1. PbSbO2Br (Cmcm): r²SCAN+rVV10 cell volume per atom 19.6 Å³/atom
2. GeBr2 (Pnnm): DFT (r2SCAN) CBM effective mass 0.41 mₑ
3. Cs$_{3}$Ga$_{8}$Sn (I$\bar{4}$m2, #119): linear response in PBEsol total EPC strength 0.86
4. ScRh4Ir (C2/m): DFT (r2SCAN) cell volume per atom 14.5 Å³/atom
5. F$_{2}$HKMg (P4mm, #99): r²SCAN+rVV10 cell volume per atom 12.5 Å³/atom
6. B$_{4}$CdIr$_{3}$ (P6$_{3}$/m, #176): DFT-PBEsol net magnetization 0.00 μ_B/atom
7. B$_{4}$Ca$_{2}$Co$_{3}$Ni (C222, #21): DFT (r2SCAN) flat-surface absorptance averaged over the solar spectrum 53 %, negative of the ratio of the real to the imaginary part of the permittivity at 633 nm 0.04, reflectivity at 633 nm 47 %, 633 nm reflectivity contrast between light polarizations 20 points, median-to-maximum ratio of the plasma frequencies along the three principal axes 0.98
8. Li3YBr6 (C2/m): r²SCAN+rVV10 cell volume per atom 25.5 Å³/atom
9. Li$_{2}$PdSb (P6$_{3}$/mmc, #194): DFT (r2SCAN) net magnetization 0.00 μ_B/atom
10. Cu$_{2}$NaS$_{2}$ (R3m, #160), wavelength: 633, thickness: 10: r²SCAN, for the best-conducting or the mean polarisation E$_{pl}$ of the lowest plasmon mode (best-conducting or average polarization) 1.90 eV
11. AgBiBr$_{6}$Rb$_{2}$ (Fm$\bar{3}$m, #225): r²SCAN+rVV10, averaged at 300 K direction-averaged hole mass 0.39 mₑ
12. MgMoTeO6 (P21212): r²SCAN+rVV10 (remark: without LO-TO splitting) highest optical phonon frequency at Γ 979 cm^-1
13. Ga$_{3}$Pd$_{2}$ (P$\bar{3}$m1, #164): DFT (r2SCAN) resistivity ρ at 300 K 18.0 μΩ cm
14. HfLa$_{3}$Sb$_{5}$ (P6$_{3}$/mcm, #193): PBEsol, at 300 K with vibrations finite-temperature volume V at 300 K (DFT-PBEsol, vibrations included) 27.64 Å³/atom
15. KSrTaO4 (I4mm): DFT (r2SCAN) mass density 6.00 g cm⁻³, signed distance to the hull of all other phases (positive above) 23 meV atom⁻¹, cohesive energy of the solid 6.12 eV per atom
16. α-TiNBr (Pmmn): DFT (r2SCAN) minimum CB to CB+1 separation ΔE$_{min}$ around the CBM 1.27 eV, minimum energy spacing between the highest and second-highest valence bands near the band edge 0.15 eV, r2SCAN limited electron DOS effective mass 0.43 mₑ
17. CS$_{2}$Sc$_{3}$ (R$\bar{3}$m, #166): DFT (r2SCAN) cell volume per atom 16.3 Å³/atom
18. Zn(SeCN)$_{2}$ (zinc(II) selenocyanate) (P2$_{1}$2$_{1}$2$_{1}$, #19): DFT (r2SCAN) cell volume per atom 23.9 Å³/atom
19. ScIr2Al (Fm-3m), wavelength: 633, thickness: 10: DFT-PBEsol volume-normalized absorption cross-section of a small spherical particle in water, averaged over λ = 400–700 nm 15.8 μm² per μm³, volume-normalized absorption cross-section of a small spherical particle in water, averaged over λ = 700–1350 nm 3.2 μm² per μm³, mean imaginary relative permittivity ε″ due to interband transitions in the 800–2500 nm range 44.6
20. AlO$_{6}$Sr$_{2}$V (Fm$\bar{3}$m, #225), temperature: 600, bands: hse06, doping: 21: Boltzmann transport at a constant relaxation time (r²SCAN's bands fitted to HSE06's, with spin-orbit coupling) thermoelectric power for 10²¹ holes/cm³ at 600 K assuming a constant relaxation time 206 uV/K, m*$_{cond}$ (p = 10²¹ cm⁻³, T = 600 K) 1.74 mₑ, p-type Fermi surface complexity factor N$_{v}$*K* (10²¹ cm⁻³, 600 K) 4.9, power factor S²σ at optimal hole doping at 600 K for a relaxation time of 10 fs 68.6 μW/(cm K²), peak thermoelectric power factor (PF) for holes along the most favourable axis at 600 K with a constant relaxation time of 10 fs 68.6 μW/(cm K²), p-type power factor anisotropy at 600 K (best-axis peak over worst-axis value at the same doping) 1.0
21. SrAcAlO4 (C2/m): DFT (r2SCAN) mass density 7.21 g cm⁻³, signed distance to the hull of all other phases (positive above) 14 meV atom⁻¹, cohesive energy of the solid 6.30 eV per atom
22. Ca$_{2}$Cl$_{6}$LiNa (R3, #146): DFT (r2SCAN) theoretical minimum vertical gap between the valence and conduction bands 6.48 eV
23. NaIO3 (R3c): r²SCAN, of the electrons alone, at long wavelengths real part of the refractive index 1.833, optical birefringence 0.088; vs lab value: NaIO3 (orthorhombic, Pnma): refractive index 1.63 (at 589 nm, middle principal value)
24. PtSi$_{2}$ (Fm$\bar{3}$m, #225): DFT (r2SCAN) net magnetization 0.00 μ_B/atom